- BiSbS3, 2D sheet: r2SCAN+D3(BJ) E_vac − E_VBM 6.18 eV
- GeI2, sheet: DFT (PBE) E_vac − E_VBM 6.02 eV
- Cr2IBr5, sheet, -2% biaxial strain in its plane: DFT (PBE) (remark: doubtful) E_vac − E_VBM 5.85 eV
- hafnium(IV) selenide, 2D sheet: DFT (PBEsol) E_vac − E_VBM 5.48 eV